reaction O2* → 2 O* on Ru(10-15) precovered with 0.6 cymene per nm², 1.69 nm² cell, cymene: p-cymene | optB88-vdW//rev-vdW-DF2 (remark: not checked against measurements; an adsorbed state may be short-lived; it may split as it lands; the search may have missed a lower arrangement of the layer) | energy of reaction with all species adsorbed separately: -3.50 eV
H/Si(001)-(2×1), H-covered everywhere but the reaction site, reaction Si2Cl6(g) → SiCl3* + SiCl3* (dissociative adsorption) at neighbouring atoms of two dimers in one row (bare Si and bare Si), 2.36 nm² simulation cell | HSE06-D3(BJ)//r²SCAN+rVV10 (remark: not checked against measurements) | reaction energy relative to the separated reactants: -3.36 eV
reaction Al(acac)I* → AlI* + acac* on Al/Cu-terminated θ-CuAl2(101), acac: acetylacetonate | RPBE//rev-vdW-DF2 (remark: this method puts whole depositions too far uphill) | energy of reaction with all species adsorbed separately: 0.06 eV
surface reaction SiHC(CH₃)(NCH₃)₂_ads → SiC(CH₃)(NCH₃)₂_ads + H_ads on NiSi(010) terminated by both Ni and Si atoms (axis convention b < a < c) | RPBE//rev-vdW-DF2 (remark: not checked against measurements; the surface itself rearranges; a pose that displaces a surface atom is lower) | energy of reaction with all species adsorbed separately: -0.06 eV
step CH₃CH₂OH* + Cl* → CH₃CH₂O* + HCl* on Ir(111) with a preadsorbed Cl coverage of 7.8 nm⁻², periodic surface cell of 1.03 square nanometres | RPBE//rev-vdW-DF2 (remark: not checked against measurements; the layer rearranges into a higher form than its reference, and a lower one may exist; the search may have missed a lower arrangement of the layer) | energy of reaction with all species adsorbed separately: 0.46 eV
dissociation of adsorbed H₂O into adsorbed OH and H on I-precovered Mo(110) (6.2 I atoms per nm²), periodic surface cell of 1.12 square nanometres | RPBE//rev-vdW-DF2 (remark: not checked against measurements) | energy of reaction with all species adsorbed separately: -0.90 eV
elementary step CF₄* + * → CF₃* + F* on Co(0001) | r²SCAN+rVV10//rev-vdW-DF2 (remark: not checked against measurements) | energy of reaction with all species adsorbed separately: -0.70 eV
the reaction MoCl* → Mo* + Cl* on Si-terminated Mo3Si(110) precovered with 5.9 Si per nm², 1.35 nm² cell | r²SCAN+rVV10//rev-vdW-DF2 (remark: this method puts whole depositions too far uphill; the surface itself rearranges; the products may have a lower form, or attract) | energy of reaction with all species adsorbed separately: 0.53 eV